Calculated properties

We ran r2SCAN on a Ga atom (bonded to 4 O; 1.89 Å from the defect) at an O vacancy (charge +2; the missing O was bonded to 3 Ga; nearest metals Ga at 1.9 Å, Ga at 1.9 Å, Ga at 2.1 Å, Ga at 3.2 Å and Zn at 3.5 Å) in amorphous gallium zinc oxide with an atomic Ga:Zn ratio of 2:1 (remark: not checked against measurements; a learned potential made the glass; includes a lasting rearrangement of the glass; without the cell's charged background, about 0.2 eV higher per unit of positive charge; with the core hole its sign may differ) and found that its initial-state Ga 1s binding energy relative to the average for gallium in the defect-free film is 0.40 eV and its initial-state gallium 1s core-electron binding energy minus that of the same atom without the defect is 0.13 eV.
We ran r2SCAN on a Ga atom (bonded to 4 O; 3.37 Å from the defect) at interstitial H (charge -1; as a hydroxyl; nearest metals Ga at 2.3 Å, Zn at 2.4 Å, Zn at 2.6 Å, Zn at 2.7 Å and Zn at 2.9 Å) in amorphous gallium zinc oxide with an atomic Ga:Zn ratio of 1:1 (remark: not checked against measurements; a learned potential made the glass; metals trap two of the electrons; without the cell's charged background, about 0.2 eV higher per unit of positive charge; with the core hole its sign may differ) and found that its initial-state Ga 1s binding energy relative to the average for gallium in the defect-free film is -0.30 eV and its initial-state gallium 1s core-electron binding energy minus that of the same atom without the defect is 0.04 eV.